Calculated properties

| formula | symmetry | case | method | strain energy per atom [meV atom⁻¹] | uniaxial tensile stress (negative in compression) [GPa] |
|---|---|---|---|---|---|
| Sc2GaAlO6 | Cm | -0.5% uniaxial strain along [100] | DFT-PBEsol | 0.147 | -0.473 |
| orthorhombic ordered Ga0.5Al0.5N | Pmn21, No. 31 | uniaxially strained by +1.2% along [100] | PET-OMat-S (machine-learned potential) | 1.472 | 3.508 |